A surface Ru atom (bonded to 6 Al and 4 Ru, and to N of the adsorbate; 0.2 Å above the adsorbate-free surface's top heavy atom) beside intact adsorbed tBuNH2 on bare RuAl(110) (coverage 1.00 per nm²) was studied in PBEsol ΔSCF on r²SCAN+rVV10 geometries (remark: its lab check passed, but had no case like this; its calibration, in a metal, may not carry over), where its Ru 3d5/2 core-electron binding energy (CEBE) from E_F on a scale anchored to one measured line equals 278.88 eV.

Within RPBE ΔSCF on r²SCAN+rVV10 geometries, a surface Ru atom (bonded to O and 9 Ru, and to Cl of the adsorbate; 1.1 Å below the adsorbate-free surface's top heavy atom) beside reacted SiMe2Cl2 (split into C2H6ClSi (on O and Ru) and Cl (on Ru)) on Ru(0001), with a quarter layer of O in hcp hollows (2×2) (coverage 0.99 per nm²) (remark: its lab check passed, but had no case like this; other products may be lower) is found to have a Ru 3d5/2 core-electron binding energy (CEBE) from E_F on a scale anchored to one measured line of 280.08 eV and a XPS chemical shift of Ru 3d5/2 from the substrate component of 0.09 eV.

Within RPBE ΔSCF on r²SCAN+rVV10 geometries, a Ru atom (bonded to 7 C) of intact adsorbed tricarbonyl(1,3-cyclohexadiene)ruthenium on adsorbate-free Cu(111) (coverage 1.14 × 10¹⁴ cm⁻²) (remark: its lab check passed, but had no case like this; its calibration, in a metal, may not carry over; at best metastable, as a reacted form is lower; less sure for a transition metal in a compound) is found to have a Ru 3d5/2 core-electron binding energy (CEBE) from E_F on a scale anchored to one measured line of 281.00 eV.